Calculated properties

With ωB97X-D3(BJ), we obtain for gaseous SrS⁺ (doublet, cation of: strontium monosulfide) a Sr Hirshfeld charge of 1.29 e, a S Hirshfeld charge of -0.29 e, a Sr Hirshfeld spin population of 0.08 and a S Hirshfeld spin population of 0.92.
With ωB97X-D3(BJ), we obtain for gaseous Sr(allyl)2⁻ (doublet, anion of: bis(allyl)strontium) a Sr Hirshfeld charge of 0.06 e, a Hirshfeld charge on each allyl ligand of -0.53 e, a Sr Hirshfeld spin population of 0.90 and a Hirshfeld spin population on each allyl ligand of 0.05.
With ωB97X-D3(BJ), we obtain for gaseous Sr(C5Me5)⁺ (singlet, cation of: (pentamethylcyclopentadienyl)strontium) a Sr Hirshfeld charge of 1.07 e and a Hirshfeld charge on the pentamethylcyclopentadienyl ligand of -0.07 e.
With ωB97X-D3(BJ), we obtain for gaseous SrCl2 (name: strontium dichloride) a Sr Hirshfeld charge of 0.95 e and a Hirshfeld charge q(Cl) per atom of -0.47 e.
With ωB97X-D3(BJ), we obtain for gaseous SrCp2⁺ (doublet, cation of: bis(cyclopentadienyl)strontium) a Sr Hirshfeld charge of 0.83 e, a least positive Hirshfeld charge on one cyclopentadienyl ligand of -0.16 e, a most positive Hirshfeld charge on one cyclopentadienyl ligand of 0.33 e, a Sr Hirshfeld spin population of 0.03, a lowest Hirshfeld spin population on one cyclopentadienyl ligand of 0.12 and a highest Hirshfeld spin population on one cyclopentadienyl ligand of 0.84.